hydroxylated monoclinic HfO2(-111) surface (2.3 terminal OH/nm², 2.3 bridging OH/nm²), C atom (in C6H14O3V; bonded to H, O and 2 C; one of 2 alike) of the adsorbed product of the step O-H* + VO(OiPr)3 → O-VO(OiPr)2* + iPrOH, coverage 0.76 × 10¹⁴ cm⁻² by PBEsol ΔSCF on r2SCAN+rVV10 geometries (remark: not checked against measurements; the product may have lower forms) → core-level C 1s binding-energy shift (relative to C bonded to H, O and 2 C in gaseous VO(OiPr)3) -0.79 eV
am-SiO2 with a surface OH concentration of 4.1 per nm², C atom (in a molecule with no bond to the surface; bonded to H, 2 C and Ru; C-C 1.43 to 1.52 Å, C-Ru 2.18 Å; one of 4 alike) of intact adsorbed (benzene)(1,3-cyclohexadiene)ruthenium, coverage 0.69 × 10¹⁴ cm⁻² by HSE06 ΔSCF on r2SCAN+rVV10 geometries (remark: not checked against measurements; one small patch, and a learned potential made the glass; the surface is metastable, as it has a lower form) → core-level C 1s binding-energy shift (relative to C bonded to H, 2 C and Ru in gaseous Ru(C6H6)(chd), a mean over 4 such atoms) -0.18 eV